{"compound": "monoclinic Ag2CuF8", "space_group": "P21/c", "method": "r²SCAN", "shear modulus G [GPa]": 15, "elastic modulus [GPa]": 39}